{"formula": "the gas-phase ion-pair formation e⁻ + Mo(CO)5(PMe3) → Mo(CO)5⁻ + PMe3⁺ + e⁻", "xc": "ωB97M-V//ωB97X-D3(BJ)", "remark": "not checked against measurements", "reaction threshold energy from thermochemistry at 0 K [eV]": 7.95}
{"formula": "otherwise H-covered Si(001)-2×1", "case": "reaction SiCl4(g) → SiCl3* + Cl* (dissociative adsorption) at the two atoms of one dimer (bare Ge and bare Ge), 2.36 nm² cell", "xc": "transition-state theory on HSE06-D3(BJ)//r2SCAN+rVV10", "remark": "r2SCAN+rVV10 missed its lab check on barriers", "log10(rate/s⁻¹) per free site from the gas at 1 Torr, 400 °C": 1.4, "log10(rate/s⁻¹) per free site from the gas at 1 Torr, 600 °C": 1.5, "log10(rate/s⁻¹) per free site from the gas at 1 Torr, 800 °C": 1.6, "log10(rate/s⁻¹) per free site from the gas at 1 Torr, 1000 °C": 1.7, "log10(k/s⁻¹) from the adsorbed state at 400 °C": 8.1, "log10(k/s⁻¹) from the adsorbed state at 600 °C": 9.0}
{"formula": "amorphous Al₂O₃ with 7.2 OH/nm²", "case": "reaction [C5H7O2]* + Mo(MeCp)(CO)2(NO) → [C5H7O2]Mo(MeCp)(CO)(NO)* + CO (Mo(MeCp)(CO)2(NO) = dicarbonyl(methylcyclopentadienyl)(nitrosyl)molybdenum) at a full inhibitor layer of acetylacetone (enol) (bound by Hacac + OH* → C5H7O2* + H2O; 3.6 per nm²), less one molecule per cell,, A = 1.11 nm², P = 10 Pa", "xc": "transition-state theory on rev-vdW-DF2//r2SCAN+rVV10", "remark": "not checked against measurements; an unconfirmed saddle; one patch of a glass that a learned potential made; the slab has a lower form; with estimated vibrations", "base-10 logarithm of the per-site net rate in s⁻¹ at 150 °C, assuming no competing reactions": -28.4, "base-10 logarithm of the per-site net rate in s⁻¹ at 250 °C, assuming no competing reactions": -23.5, "base-10 logarithm of the per-site net rate in s⁻¹ at 350 °C, assuming no competing reactions": -20.1}
{"formula": "densified vitreous SiO₂", "case": "one H2 molecule, at one cell's limiting aperture, a ring window of 10 Si and 10 O atoms, centered 1.84 Å from the closest atom of the undeformed glass, nearest contact H–O 2.16 Å", "xc": "r2SCAN+rVV10", "remark": "not checked against measurements; the glass is a bond-switching model", "permeation barrier (highest point on the lowest-barrier path through the glass, relative to the free gas) [eV]": 0.71, "energy barrier for diffusion along the easiest path through the glass (highest point minus lowest-energy site) [eV]": 0.81, "zero-point energy (ZPE) correction to the energy barrier for permeation [eV]": 0.14}
{"formula": "CH₃NH₂/Mo(111)", "xc": "RPBE//rev-vdW-DF2", "remark": "the same calculation in rev-vdW-DF2 missed its lab check", "chemisorption or physisorption energy (negative if bound) [eV]": -0.72, "formation energy relative to CH₄(g), NH₃(g) and H₂(g) [eV]": 0.44}
{"formula": "conversion of adsorbed CoCl₂ and adsorbed SiCl₃ into adsorbed CoCl and adsorbed SiCl₄ on Si-terminated CoSi₂(111)", "xc": "rev-vdW-DF2", "remark": "this method missed its lab check; further bonds break past the saddle", "barrier height from the separately adsorbed reactants [eV]": 1.13}
{"formula": "Cu3Pt", "sg": "Pm-3m", "case": "slip by 1/6[11-2] on (111), between atomic planes 2.13 Å apart", "xc": "RPBE on r2SCAN geometries", "remark": "not checked against measurements", "unstable stacking energy, atoms relaxed only perpendicular to the fault plane [mJ/m²]": 165, "GSFE at full slip (normal relaxation only) [mJ/m²]": 109}
{"formula": "gaseous SiHMe2Cl", "case": "name: chlorodimethylsilane", "xc": "r2SCAN-D4//ωB97X-D3(BJ)", "remark": "this method's mean absolute error is over its lab check's limit; the ion is at best metastable", "EA_adiab [eV]": -0.58}
{"formula": "Ta", "sg": "Im-3m", "case": "sulfur on the tantalum sublattice at the γ_us configuration for (110) slip by 1/2[1-11]", "xc": "RPBE on r2SCAN geometries", "remark": "not checked against measurements; a lower structure may be missing", "segregation energy at the site closest to the fault plane (negative = bound) [eV]": -0.662}
{"formula": "single Pb atom on freestanding pristine hexagonal bilayer SiO₂", "case": "adsorbed state, relaxed", "xc": "r2SCAN+rVV10", "remark": "this method missed its lab check", "d_⊥ from the sheet mid-plane [Å]": 4.96}
{"formula": "NO* → N* + O* on the Si-terminated PtSi(011) surface (b < a < c setting)", "xc": "rev-vdW-DF2", "remark": "not checked against measurements; the surface itself rearranges", "Δ_rE for separately adsorbed species [eV]": -1.65}
{"formula": "pristine m-HfO₂(001)", "case": "ordered monolayer of the thiol C8H18S (R-SH → RS* + H*, R = octyl, H* on a surface anion)", "xc": "rev-vdW-DF2", "remark": "not checked against measurements; a small difference, which magnifies errors; at one density or more, includes a rearrangement of the surface", "ΔE per added molecule (2.53 → 3.79 molecules/nm², ΔE < 0 favorable) [eV]": -2.1}
{"formula": "wurtzite BeO", "case": "Ge at the Be position (Ge_Be)", "xc": "DFT (r2SCAN)", "Ge–O nearest-neighbour bond length for charge -4 [Å]": 1.99, "off-centre displacement of the Ge atom at charge -4 [Å]": 0.42}
{"formula": "Al₀.₇₅Sc₀.₂₅N (wurtzite), Ca content 4.17% and Si content 4.17% of cation sites", "case": "unstressed, disorder represented by a single Al₃₂Sc₁₂Si₂Ca₂N₄₈ quasirandom cell", "xc": "hybrid DFT (HSE06)", "√(C_33^D/ρ) [km s⁻¹]": 9.26}
{"formula": "periodic stack of TiO₂ and SiO₂ (001) layers sharing one rutile lattice", "case": "P21/c phase, 2/1 cation-layer periodicity, no external stress, ideal rutile frame with a ≤ b", "xc": "DFT (PBEsol)", "remark": "the same calculation in r2SCAN+rVV10 missed its lab check; undoped rutile TiO2 comes out much too soft", "polar soft-mode frequency ω_SM along a [1/cm]": 168, "ω_soft (E ∥ b) [1/cm]": 171, "ω_soft (E ∥ c) [1/cm]": 259, "soft-mode fraction of the ionic dielectric constant along a": 0.46, "relative weight of the soft mode in the phonon part of the permittivity (E ∥ b)": 0.34, "soft-mode fraction of the ionic dielectric constant along c": 0.87}
{"formula": "gaseous V(SH)2⁺", "case": "triplet, cation of: bis(sulfanyl)vanadium", "xc": "B2GP-PLYP-D3(BJ)//ωB97X-D3(BJ)", "remark": "spin-contaminated", "ΔE_elec (quintet − triplet) [eV]": 0.64}
{"formula": "Sr-doped polar orthorhombic Hf₀.₅Zr₀.₅O₂ (Pca2₁) with Sr on 3.12% of cation sites and charge-compensating vacancies on 1.56% of O sites", "case": "no applied stress, one quasirandom Zr₁₆Hf₁₅SrO₆₃ supercell, single-domain homogeneous reversal, Pbcm-mediated, O crossing from one side of the cation planes to the other", "xc": "r2SCAN+rVV10", "remark": "not checked against measurements", "switching barrier E_b [meV per formula unit]": 145.7, "E_reversed − E_initial (dopants fixed in place) [meV per formula unit]": 0.8, "ferroelectric polarization P_s along c, half of the total reversal 2P_s [μC cm⁻²]": 65.2}
{"formula": "CaZn5", "sg": "P6/mmm", "case": "r2SCAN structure", "xc": "r2SCAN + Boltzmann transport with a constant relaxation time", "remark": "this method missed its lab check on Hall coefficients for a constant mean free path", "ordinary Hall effect (OHE) coefficient in a weak a-axis magnetic field at 295 K (negative for electrons) [×10⁻¹⁰ m³/C]": 0.729, "ordinary weak-field Hall coefficient at 295 K with the field along the c axis (negative for electron-like carriers) [×10⁻¹⁰ m³/C]": 1.21, "low-field ordinary Hall constant at 295 K, averaged over field directions (positive if hole-like) [×10⁻¹⁰ m³/C]": 0.889}
{"formula": "SiGe (F-43m) with N on 6.25% of the Si sites (1.5×10²¹ cm⁻³)", "case": "ordered alloy, periodic array of neutral dopants, at the undoped r2SCAN lattice, no spin-orbit coupling", "xc": "DFT (r2SCAN)", "remark": "not checked against measurements", "energy of the L valley above the CBM (undoped) [eV]": 0.421}
{"formula": "glassy InGaZnO₄", "case": "Zn atom (bonded to 4 O; 2.86 Å from the defect) at interstitial H (charge -1; as a hydroxyl; nearest metals In at 2.5 Å, In at 2.5 Å, In at 2.6 Å, Zn at 2.9 Å and Ga at 3.1 Å)", "xc": "HSE06 on r2SCAN geometries", "remark": "such values missed their lab check; a learned potential made the glass; metals trap two of the electrons, and in HSE06 such forms are almost never as stable as charge +1; includes a lasting rearrangement of the glass", "⁶⁷Zn quadrupole coupling C_Q (eQV_zz/h) [MHz]": 26.1}
{"formula": "Si-O hydrolysis step in acidic wet etching of low-k OSG (modeled by the Si(CH₃)₃-OSiH₃ cluster) with aqueous H₃O⁺", "case": "3 additional explicit H₂O, etchant at 1 mol L⁻¹, alternative pathway (associative) rather than the lowest found", "xc": "ωB97M-V/SMD//B3LYP-D4", "remark": "this method missed its lab check; probably too high, as the hydronium must stay beside the bond", "activation free energy at 25 °C (largest rise from the reactants or any earlier minimum) [kJ mol⁻¹]": 99.1}
{"formula": "CaNi₂P₂", "sg": "I4/mmm", "case": "(001)-oriented single crystal, current direction [100], completely diffuse boundary scattering at the surfaces", "xc": "r2SCAN + a Boltzmann size-effect model", "remark": "not checked against measurements; its bulk resistivity comes from a calculation that missed its lab check", "square-wire resistivity at 295 K and 5 nm linewidth [uOhm cm]": 48.4, "square-wire resistivity at 295 K and 10 nm linewidth [uOhm cm]": 33.2, "square-wire resistivity at 295 K and 20 nm linewidth [uOhm cm]": 25.4}
{"formula": "aqueous conversion of [VO2(C3H2O4)(H2O)]⁻ (distorted trigonal bipyramidal, singlet, ligand bound by 2 carboxyl O) to [VO2(C3H2O4)(H2O)2]⁻ (octahedral, singlet, ligand bound by 2 carboxyl O)", "case": "balanced by liquid water; ligand, in any protonation state: malonate", "xc": "LC-ωPBE-D3(BJ)/SMD//B3LYP-D4 with no outer waters", "remark": "not checked against measurements", "ΔG°(25 °C) [kJ mol⁻¹]": 21.9}
{"formula": "amorphous oxide with a metal composition of In:Ga:Zn = 5:1:3", "case": "O atom (bonded to 2 In and 1 Ga; to 3 In and 1 Ga without the defect; 3.63 Å from the defect) at interstitial H (charge -1; as a hydroxyl; nearest metals Zn at 2.6 Å, In at 2.8 Å, In at 2.9 Å, In at 3.1 Å and In at 3.1 Å)", "xc": "DFT (r2SCAN)", "remark": "such values missed their lab check; a learned potential made the glass; metals trap two of the electrons, and in HSE06 such forms are almost never as stable as charge +1; includes a lasting rearrangement of the glass", "C_Q (e²qQ/h) of ¹⁷O [MHz]": -4.65, "asymmetry parameter of the nuclear quadrupole interaction": 0.78}